[r2SCAN+rVV10] Au(001)/wz-Al0.67Sc0.33N(0001)/Au(001) heterostructure under short-circuit conditions, 8 cation planes, zigzag-chain ordered alloy of the minority cation, fcc Au clamped to the film's in-plane lattice parameter, abrupt single-domain supercell, at the interface facing the tail of P (remark: not checked against measurements): areal density of contacts from the film's N to the electrode's Au = 10.9 per nm², shortest length of contacts from the film's N to the electrode's Au = 2.13 Å, mean length of contacts from the film's N to the electrode's Au = 2.21 Å, areal density of contacts from the film's Al to the electrode's Au = 4.8 per nm², shortest length of contacts from the film's Al to the electrode's Au = 2.91 Å, mean length of contacts from the film's Al to the electrode's Au = 2.92 Å